Calculated properties

Task: estimate the r²SCAN result for BaPdGe$_2$ (Pmmn).
Answer: ratio of the second-greatest to the greatest of the three principal plasma energies 0.90, share of sunlight that a flat surface absorbs 53 %, transmittance of daylight through a film 10 nm thick 37 %, plasmonic quality −ε1/ε2 at 633 nm 0.00, reflectance at 633 nm 42 % and contrast of the reflectance between polarisations at 633 nm 6 points

Task: estimate the r²SCAN+rVV10 result for Nb$_5$Mo (P4/mmm).
Answer: bulk modulus 192 GPa

Q: What does r²SCAN+rVV10 give for NaCdBi (Pnma)?
A: The volume is 28.1 Å³ per atom.

Q: What does r²SCANh give for yttrium platinum antimonide (F$\bar{4}$3m)?
A: The energy of formation is -1.44 eV per atom.

Task: estimate the r²SCAN+rVV10 result for alumotantite (aluminium tantalate).
Answer: energy of formation -3.26 eV per atom

Q: What does r²SCAN give for In4AsP3 (I-42m)?
A: The energy of formation is -0.38 eV per atom.

Q: What does r²SCAN give for the HfRuGa (11$\bar{2}$1) surface (P$\bar{6}$2m)?
A: The surface energy is 1.85 J/m².

Task: estimate the HSE06+D3 result for AlS (R-3m).
Answer: net moment 0.00 μB per atom

Q: What does r²SCAN give for Ca4GdSe5 (I4/m)?
A: The shear modulus is 38 GPa and the Young's modulus is 94 GPa.

Task: estimate the r²SCAN result for the (11-3) surface of SrBiO3 (P21/c).
Answer: surface energy 0.71 J/m²

Q: What does r²SCAN+rVV10 give for Ga4Sb3P (I-42m)?
A: The volume is 26.1 Å³ per atom.

Task: estimate the G0W0@r²SCAN result for SrSi$_7$P$_{10}$ (P1).
Answer: electrons' onset of fast impact ionisation by G0W0 5.1 eV, calculated band gap by G0W0, as the ionisation rates use it 1.50 eV, holes' onset of fast impact ionisation by G0W0 4.4 eV and lifetime of electrons 15 eV above the conduction bottom by G0W0 0.47 fs

Task: estimate the r²SCAN+rVV10 result for Pt$_3$Ag$_2$ (R$\bar{3}$m).
Answer: calculated band gap 0.00 eV

Task: estimate the r²SCAN+rVV10 result for BiIn$_2$S$_4$ (Imma).
Answer: volume 25.6 Å³ per atom

Task: estimate the r²SCAN, without spin-orbit coupling, over all directions result for SiTeS (P$\bar{1}$).
Answer: mean electron mass 0.74 electron masses

Q: What does Boltzmann equation in PET-MAD, on a structure that the potential relaxed and DFT didn't give for BaLuYO$_4$ (P2$_1$/c) (temperature: 300)?
A: The share of the lattice thermal conductivity that is tunnelling between modes at 300 K by the Boltzmann equation in a learned potential is 11.01 %, the share of the heat-carrying phonons' scattering that is by four-phonon collisions at 300 K by the Boltzmann equation in a learned potential is 3.1 %, the free path beyond which half of the heat is carried at 300 K by the Boltzmann equation in a learned potential is 53.4 nm, the lattice thermal conductivity along a at 300 K by the Boltzmann equation in a learned potential is 6.65 W/(m K), the lattice thermal conductivity along b at 300 K by the Boltzmann equation in a learned potential is 3.56 W/(m K) and the lattice thermal conductivity along c at 300 K by the Boltzmann equation in a learned potential is 4.31 W/(m K).

Task: estimate the r²SCAN result for SmAgO$_2$ (R$\bar{3}$m).
Answer: lattice thermal conductivity along a at 300 K by the Boltzmann equation in r2SCAN 8.36 W/(m K), lattice thermal conductivity along b at 300 K by the Boltzmann equation in r2SCAN 8.36 W/(m K), lattice thermal conductivity along c at 300 K by the Boltzmann equation in r2SCAN 8.14 W/(m K), free path beyond which half of the heat is carried at 300 K by the Boltzmann equation in r2SCAN 23.5 nm, mean lattice thermal conductivity with one isotope of each element at 300 K by the Boltzmann equation in r2SCAN 8.42 W/(m K) and share of the heat-carrying phonons' scattering that is by four-phonon collisions at 300 K by the Boltzmann equation in r2SCAN 23.8 %

Task: estimate the HSE06 result for SrTi2Nb2O6 (P4/mmm).
Answer: density 5.82 g/cm³ and energy above competing phases 50 meV/atom

Q: What does r²SCAN give for UAl (Pmma)?
A: The largest atomic moment is 0.90 μB, the magnetisation is 0.00 T, the size of the spin polarisation at Fermi level is 0.00 % and the lead of parallel spins over the best other order is -24 meV per magnetic atom.

Q: What does r²SCAN+rVV10 give for half-Heusler ZrCoBi?
A: The density is 10.18 g/cm³, the energy above competing phases is -86 meV/atom and the cohesive energy is 4.91 eV/atom.

Q: What does r²SCAN+rVV10 give for Ca5Al2Bi6 (Pbam)?
A: The bulk modulus is 38 GPa.

Task: estimate the r²SCAN result for the In$_3$GaO$_6$ (21$\bar{3}$1) surface (R$\bar{3}$).
Answer: surface energy 1.26 J/m²

Q: What does r²SCAN give for NaAlTe$_2$ (I4/mcm)?
A: The net moment is 0.00 μB per atom.

Q: What does r²SCAN give for Tl$_2$In (Cmmm)?
A: The shear modulus is 6 GPa and the Young's modulus is 18 GPa.